Calculated properties

formula; method; closest C(ads)–Rh(surf) contact [Å]; closest N(ads)–Rh(surf) contact [Å]; longest C–C bond in the adsorbed species [Å]; C-H bond length of the adsorbed species [Å]; C-N bond length of the adsorbed species [Å]; N-H bond length of the adsorbed species [Å]
CH3C(C)NH2 on Rh(111); rev-vdW-DF2; 1.95; 2.18; 1.50; 1.10; 1.48; 1.03